r2SCAN+rVV10 gives Se-site Si in free-standing 1T-ZrSe₂ single layer (remark: one charge is never the lowest in HSE06 (negative U); such values missed their lab check) a (2-/1-) charge transition level above the VBM of 0.84 eV, a (2-/1-) charge transition level below the CBM of 0.00 eV and a Fermi-level position of the -1/-2 charge-state transition, with the vacuum level as zero of -5.15 eV.

HISS gives the (Bi_Si–Nᵢ) defect complex in diamond cubic Si (Fd-3m) (N↑ − N↓ equivalent to 0 μB at q = +2 and 1 μB at q = +1) (remark: this method missed its lab check) a (1+/2+) charge transition level above the VBM of 0.31 eV and a (1+/2+) charge transition level below the CBM of 1.11 eV.

rev-vdW-DF2 predicts that F_Te defect in a free-standing GaTe monolayer (remark: its spin or shape changed in this method; such values missed their lab check) has a (1-/0) charge transition level above the VBM of 1.01 eV, a (1-/0) charge transition level below the CBM of 0.44 eV and a Fermi-level position of the 0/-1 charge-state transition, with the vacuum level as zero of -4.49 eV.

G0W0@r2SCAN + r2SCAN+rVV10 relaxation energies predicts that Fᵢ in tetragonal ordered AlSb₀.₅As₀.₅ (P-4m2) (atomically ordered alloy) (remark: not converged with the cell's size; a lower state may be missing; spin-orbit coupling matters here, and is left out; a charge may not be stable; not checked against measurements) has a (0/1+) charge transition level above the VBM of 0.18 eV.

r²SCAN predicts that the (N_O–V_Zn) defect complex in B4 ZnO (N↑ − N↓ equivalent to 2 μB at q = +1 and 1 μB at q = 0, higher-lying local minimum at q = +1) (remark: one charge is never the lowest (negative U); this method missed its lab check) has a (0/1+) charge transition level above the VBM of 0.93 eV and a (0/1+) charge transition level below the CBM of 0.32 eV.

DD-r2SCAN predicts that F on O's site next to Ge on Y's site in cubic Y2O3 (Ia-3) (in its lowest form at each charge) (remark: its two charges lie on unlike sites or axes; not checked against measurements) has a (0/2+) charge transition level above the VBM of 4.16 eV, a dε(+2/0)/dP, referenced to the VBM of 45 meV/GPa and a linear pressure coefficient of E_CBM − ε(+2/0) of -16 meV/GPa.

r2SCAN+rVV10 with spin–orbit coupling gives an adatom of Y on free-standing monolayer 1T-PtSe2 (remark: such values missed their lab check) a (1+/2+) charge transition level above the VBM of -0.61 eV, a (1+/2+) charge transition level below the CBM of 2.00 eV and a Fermi-level position of the +2/+1 charge-state transition, with the vacuum level as zero of -6.36 eV.

DD-RSH-CAM gives Re on Si's site in ZrSiO4 (I41/amd) (remark: spin-orbit coupling matters here, and is left out; less sure for a partly filled d or f shell) a (1-/0) charge transition level above the VBM of 6.11 eV, a (1-/0) charge transition level below the CBM of 1.89 eV, a (3-/1-) charge transition level above the VBM of 6.82 eV and a (3-/1-) charge transition level below the CBM of 1.18 eV.

HSE gives the (Sc_Al–Hᵢ) defect complex in wurtzite AlN (ground-state structure at each charge state q) (remark: not checked against measurements) a (1-/1+) charge transition level above the VBM of 3.20 eV, a dε(+1/-1)/dP, referenced to the VBM of 6 meV/GPa and a linear pressure coefficient of E_CBM − ε(+1/-1) of 38 meV/GPa.

rev-vdW-DF2 gives a vacancy of Sn beside an adatom of H in free-standing monolayer 1T-SnS2 (remark: the same atoms are lower as another defect; such values missed their lab check) a (1+/2+) charge transition level above the VBM of -0.78 eV, a (1+/2+) charge transition level below the CBM of 2.26 eV and a Fermi-level position of the +2/+1 charge-state transition, with the vacuum level as zero of -7.72 eV.

HSE gives Fe_La in A-type La₂O₃ (N↑ − N↓ equivalent to 4 μB at q = -1 and 3 μB at q = -2) (remark: it has rearranged away from the named sites) a (2-/1-) charge transition level above the VBM of 4.41 eV and a (2-/1-) charge transition level below the CBM of 0.83 eV.

HSE gives Coᵢ in rhombohedral Pb₂ZrTiO₆ (R3m) (remark: a lower state may be missing; less sure for a partly filled d or f shell; the host's gap is unsure; this method missed its lab check) a (2+/3+) charge transition level above the VBM of 1.31 eV, a (2+/3+) charge transition level below the CBM of 2.61 eV, a (1+/2+) charge transition level above the VBM of 2.46 eV and a (1+/2+) charge transition level below the CBM of 1.46 eV.

r2SCAN with HSE06 band edges gives B_Se in cubic ordered ZnSe₀.₂₅S₀.₇₅ (P-43m) (atomically ordered alloy) (remark: a charge may not be stable; an unsure finite-size correction; the host's gap may be too narrow) a (3+/5+) charge transition level above the VBM of 0.05 eV and a (3+/5+) charge transition level below the CBM of 2.99 eV.

HISS gives the (B_Si–Si_N) defect complex in β-Si₃N₄ (at the N site with 3 Si neighbors (average distance 1.73 Å), spin moment 1 μB in the -1 charge state and 0 μB in the -2 charge state, with the -2 charge state in a metastable structure) (remark: one charge is never the lowest (negative U); the same atoms are lower as another defect; this method missed its lab check) a (2-/1-) charge transition level above the VBM of 5.67 eV and a (2-/1-) charge transition level below the CBM of 0.96 eV.

r²SCAN predicts that Hf on In's site next to W on In's site in InGaZnO4 (P2/m) (with its cations ordered, on the In site with 6 O neighbours at a mean 2.19 Å and the In site with 6 O neighbours at a mean 2.19 Å, net spin 1 μB at charge +3 and 2 μB at charge +2, in a metastable form at charge +3) (remark: the pair isn't bound at some charges; this method missed its lab check) has a (2+/3+) charge transition level above the VBM of 1.45 eV and a (2+/3+) charge transition level below the CBM of 0.34 eV.

r²SCAN predicts that a-SiOC with 9% C and no H, with a single Y interstitial (ensemble mean over amorphous models, lowest-energy site in each) (remark: not checked against measurements; the glass is a bond-switching model; a charge between them is left out, as it didn't stay on the guest) has a (1+/3+) charge transition level above the VBM of 1.89 eV.

HISS predicts that Co_Mg in periclase (MgO) (N↑ − N↓ equivalent to 0 μB at q = +1 and 1 μB at q = 0, higher-lying local minimum at q = 0) (remark: the spin is unsure; a lower electronic state was found; this method missed its lab check) has a (0/1+) charge transition level above the VBM of 2.74 eV and a (0/1+) charge transition level below the CBM of 5.07 eV.

r2SCAN+rVV10 with spin–orbit coupling predicts that W on Te's site in free-standing monolayer 2H-MoTe2 (remark: such values missed their lab check) has a (1+/2+) charge transition level above the VBM of -0.57 eV, a (1+/2+) charge transition level below the CBM of 1.61 eV, a Fermi-level position of the +2/+1 charge-state transition, with the vacuum level as zero of -5.52 eV, a (0/1+) charge transition level above the VBM of 0.12 eV, a (0/1+) charge transition level below the CBM of 0.91 eV and a Fermi-level position of the +1/0 charge-state transition, with the vacuum level as zero of -4.82 eV.

r²SCAN predicts that Ga_P in zinc-blende GaP (N↑ − N↓ equivalent to 2 μB at q = 0 and 1 μB at q = -1) (remark: the spin is unsure; this method missed its lab check) has a (1-/0) charge transition level above the VBM of 0.61 eV and a (1-/0) charge transition level below the CBM of 1.24 eV.

r²SCAN gives N on O's site next to Sn on In's site in bixbyite In2O3 (Ia-3) (in its lowest form at each charge) (remark: not checked against measurements) a (0/1+) charge transition level above the VBM of 0.75 eV, a dε(+1/0)/dP, referenced to the VBM of -3 meV/GPa and a linear pressure coefficient of E_CBM − ε(+1/0) of 37 meV/GPa.

HSE gives Nᵢ in monoclinic ZrO₂ (N↑ − N↓ equivalent to 1 μB at q = -2 and 0 μB at q = -3) (remark: one charge is never the lowest (negative U)) a (3-/2-) charge transition level above the VBM of 2.91 eV and a (3-/2-) charge transition level below the CBM of 2.38 eV.

DD-RSH-CAM gives Ca_Ti in tetragonal BaTiO₃ (remark: the perfect host is probably unstable at 0 K; a charge may not be stable; set by a bond between the host's own atoms, which hardly bind the guest) a (1-/0) charge transition level above the VBM of 1.04 eV and a (1-/0) charge transition level below the CBM of 3.27 eV.

r²SCAN predicts that an extra cobalt atom in organosilicate glass (SiCOH) with one methyl group per three Si (ensemble mean over amorphous models, lowest-energy site in each) (remark: not checked against measurements; the glass is a bond-switching model) has a (1+/2+) charge transition level above the VBM of 1.50 eV, a (0/1+) charge transition level above the VBM of 3.92 eV and a (1-/0) charge transition level above the VBM of 4.82 eV.

r2SCAN with HSE06 band edges predicts that Si_Se in cubic ordered Mg₀.₂₅Zn₀.₇₅Se (P-43m) (atomically ordered alloy) (remark: a charge may not be stable; the host's gap may be too narrow) has a (1+/2+) charge transition level above the VBM of 0.70 eV, a (1+/2+) charge transition level below the CBM of 1.94 eV, a (0/1+) charge transition level above the VBM of 0.78 eV, a (0/1+) charge transition level below the CBM of 1.86 eV, a (2-/1-) charge transition level above the VBM of 2.54 eV and a (2-/1-) charge transition level below the CBM of 0.10 eV.

r²SCAN predicts that Ag interstitial in a-InGaZnO₄ (ensemble mean over amorphous models, lowest-energy site in each) (remark: not checked against measurements; a learned potential made the glass) has a (1+/2+) charge transition level above the VBM of 0.29 eV.

r²SCAN predicts that the (C_Si–N_C) defect complex in zinc-blende SiC (ground-state structure at each charge state q) (remark: not checked against measurements) has a (0/1+) charge transition level above the VBM of 1.33 eV, a dε(+1/0)/dP, referenced to the VBM of 6 meV/GPa and a linear pressure coefficient of E_CBM − ε(+1/0) of -9 meV/GPa.

HSE predicts that Zr on Si's site next to interstitial Li in α-quartz SiO2 (P3221) (net spin 1 μB at charge 0 and 0 μB at charge -1) has a (1-/0) charge transition level above the VBM of 6.33 eV and a (1-/0) charge transition level below the CBM of 1.49 eV.

DD-RSH-CAM predicts that Bi_Mo in 2H-MoSe₂ (P6₃/mmc) (remark: spin-orbit coupling matters here, and is left out; a charge may not be stable; this method missed its lab check) has a (0/1+) charge transition level above the VBM of 0.05 eV and a (0/1+) charge transition level below the CBM of 1.34 eV.

HSE06 + a hydrogenic model with r2SCAN's band mass predicts that Agᵢ in rutile GeO₂ (P4₂/mnm) (remark: a lower state may be missing; less sure for a partly filled d or f shell; the host's gap may be too narrow; this method missed its lab check) has a (0/1+) charge transition level above the VBM of 3.75 eV and a (0/1+) charge transition level below the CBM of 0.02 eV.

HSE predicts that Pd_Sc in monoclinic ordered Sc₀.₁₂₅Al₀.₈₇₅N (Cm) (atomically ordered alloy) (remark: less sure for a partly filled d or f shell; the host's gap may be too narrow) has a (2-/1-) charge transition level above the VBM of 3.64 eV, a (2-/1-) charge transition level below the CBM of 1.71 eV, a (3-/2-) charge transition level above the VBM of 4.43 eV and a (3-/2-) charge transition level below the CBM of 0.92 eV.

r2SCAN with HSE06 band edges predicts that Rh on Si's site in Si2CN4 (Aea2) (remark: less sure for a partly filled d or f shell; the host's gap may be too narrow) has a (0/1+) charge transition level above the VBM of 1.14 eV, a (0/1+) charge transition level below the CBM of 4.63 eV, a (1-/0) charge transition level above the VBM of 2.30 eV, a (1-/0) charge transition level below the CBM of 3.47 eV, a (2-/1-) charge transition level above the VBM of 3.92 eV and a (2-/1-) charge transition level below the CBM of 1.85 eV.

HSE predicts that Ag_Ge in alpha-GeSe (Pnma) (remark: may be too deep; less sure for a partly filled d or f shell) has a (1-/0) charge transition level above the VBM of 0.13 eV and a (1-/0) charge transition level below the CBM of 1.24 eV.